glassy Se-Si-As (11 at.% Si and 6 at.% As, balance Se); r²SCAN+rVV10 (remark: a learned potential made the glass; this method failed its lab check; its conductivities tend to be low); diffuson thermal conductivity (Allen-Feldman) at 300 K: 0.129 W/mK; 300 K thermal diffusivity: 0.104 mm²/s
glassy Se-As-S (39 at.% As and 19 at.% S, balance Se); r²SCAN+rVV10 (remark: a learned potential made the glass; this method failed its lab check; its conductivities tend to be low); diffuson thermal conductivity (Allen-Feldman) at 300 K: 0.147 W/mK; 300 K thermal diffusivity: 0.107 mm²/s
glassy Si-Zr-Al-O (cation ratio Si:Zr:Al = 76:15:9); r²SCAN+rVV10 (remark: a learned potential made the glass; the cells have voids; this method failed its lab check; its conductivities tend to be low); diffuson thermal conductivity (Allen-Feldman) at 300 K: 0.784 W/mK; 300 K thermal diffusivity: 0.445 mm²/s
glassy Ti-Al-O (cation ratio Ti:Al = 82:18); r²SCAN+rVV10 (remark: a learned potential made the glass; this method failed its lab check; its conductivities tend to be low); diffuson thermal conductivity (Allen-Feldman) at 300 K: 1.23 W/mK; 300 K thermal diffusivity: 0.468 mm²/s
amorphous La60Zr40 oxynitride with 10% N; r²SCAN+rVV10 (remark: a learned potential made the glass; this method failed its lab check; its conductivities tend to be low); diffuson thermal conductivity (Allen-Feldman) at 300 K: 0.776 W/mK; 300 K thermal diffusivity: 0.352 mm²/s
glassy Nb-Ti-O (cation ratio Nb:Ti = 76:24); r²SCAN+rVV10 (remark: a learned potential made the glass; this method failed its lab check; its conductivities tend to be low); diffuson thermal conductivity (Allen-Feldman) at 300 K: 0.840 W/mK; 300 K thermal diffusivity: 0.382 mm²/s
glassy Hf34.4Ba4.7O36N25; r²SCAN+rVV10 (remark: a learned potential made the glass; this method failed its lab check; its conductivities tend to be low); diffuson thermal conductivity (Allen-Feldman) at 300 K: 0.705 W/mK; 300 K thermal diffusivity: 0.308 mm²/s
glassy Te-Si-In (22 at.% Si and 17 at.% In, balance Te); r²SCAN+rVV10 (remark: a learned potential made the glass; this method failed its lab check; its conductivities tend to be low); diffuson thermal conductivity (Allen-Feldman) at 300 K: 0.117 W/mK; 300 K thermal diffusivity: 0.106 mm²/s